First-principles data

According to BEEF-vdW, tetragonal TlAuSe (thallium gold selenide) in P4/nmm (remark: doubtful: it relaxed to a cell whose proportions differ from the given one's by over 8%; without LO-TO splitting) has an ω_max(Γ) of 122 1/cm.